DFT results

## Pt2Al3 [C2/m]
DFT (PBEsol) results
volume: 15.9 Å³/atom

## Ta3W2Ru [P4/mmm]
HISS+SOC results
density of states within about 0.2 eV of the Fermi level: 0.300 states/eV per atom

## AlTi2C MAX phase, substitutional Mo on the Ti site, 1 of 16 replaced
revTPSS results
density of states within about 0.4 eV of the Fermi level: 0.399 states/eV per atom

## Ta2Be17 [R-3m], neutral vacancy on the Be sublattice (12-fold site), 38-atom supercell, Ta-rich conditions
BEEF-vdW results
remark: doubtful: it includes the strain energy of another functional's geometry
formation energy: 1.51 eV

## G-phase Al12Mn, substitutional Zn on the Al site, 1 of 24 replaced
HSE06 hybrid DFT results
remark: doubtful: it includes the strain energy of another functional's geometry
substitution energy: 0.26 eV

## MoVC [P3m1], neutral vacancy on the Mo sublattice, supercell of 27 atoms
vdW-DF-cx results
density of states within about 0.4 eV of the Fermi level: 0.567 states/eV per atom

## Na2CsF3 [Immm], (010) slab, d_slab = 4.6 Å
r2SCAN+SOC results
calculated band gap: 6.07 eV

## InCuAg2Se4 [I-42m], (100) slab, d_slab = 7.1 Å
DFT (PBEsol) results
density of states within about 0.2 eV of the Fermi level: 0.389 states/eV per atom

## SnIr2Ba2Si [P4mm], neutral vacancy on the Ba sublattice (next to 4 Ir and 4 Sn), supercell of 24 atoms
r2SCAN meta-GGA results
density of states within about 0.4 eV of the Fermi level: 0.511 states/eV per atom

## TaBiCa2O6 [R-3], neutral native O interstitial, 30-atom simulation cell, with respect to the elemental phases
r2SCAN meta-GGA results
remark: doubtful: the cells may differ in a second way, such as a distortion that only some of them made, so their differences needn't come from the stated change
formation energy: 0.27 eV

## YGeS [P4/nmm]
HSE06 hybrid DFT results
remark: doubtful: it includes the strain energy of another functional's geometry
formation energy: -1.49 eV/atom

## NaCuZrTe3 [Pnma]
r2SCAN meta-GGA results
volume: 27.8 Å³/atom

## Ni2Co5Mn3 [P4/mmm], (110) slab, d_slab = 5.2 Å
DFT (PBEsol) results
remark: not the ground state
mean distance to the nearest neighbour: 2.430 Å
distance between the film's outermost nuclei: 4.156 Å
shortest distance between two atoms: 2.383 Å

## Sn2CaRb2Se4 [C2/m], (010) slab, d_slab = 8.3 Å
DFT (PBEsol) results
surface energy: 0.33 J/m2

## CdHgS2 [P-4m2]
r2SCAN meta-GGA results
volume: 25.7 Å³/atom

## Hf3GaC [Cmcm], neutral C vacancy, 30-atom cell, from the pure elements
SevenNet-l3i5 (machine-learned potential) results
formation energy: 2.49 eV

## NiCoFeB3 [Cm], substitutional Li on the Ni site (site 2 of 2), 1 of 6 replaced
BEEF-vdW results
remark: doubtful: it includes the strain energy of another functional's geometry
substitution energy: 0.65 eV

## WRhPt [Imm2], (100) surface, 6.8 Å film
PET-OMat-S (machine-learned potential) results
surface energy: 2.56 J/m2

## calcium metavanadate [C2/m], substitutional In on the vanadium site, 1 of 6 replaced
DFT (PBEsol) results
largest spin moment on one atom: 0.793 μB

## MgLa2HfO6 [R-3], (11-20) surface, 8.6 Å film
HSE06 hybrid DFT results
electron affinity: 1.62 eV

## Hf3Ge2 [P4/mbm], Ru substituting for Ge, 1 in 12
HSE06 hybrid DFT results
substitution energy: 1.44 eV

## Ag2Pt3 [R-3m], (10-11) slab, d_slab = 9.6 Å
HSE06 hybrid DFT results
work function: 4.92 eV

## ZrSc5N6 [C2/m]
HSE06 hybrid DFT results
calculated band gap: 0.00 eV

## SnCoTi [P6_3/mmc], (10-10) slab, d_slab = 11.4 Å
r2SCAN+rVV10 results
density of states within about 0.2 eV of the Fermi level: 1.038 states/eV per atom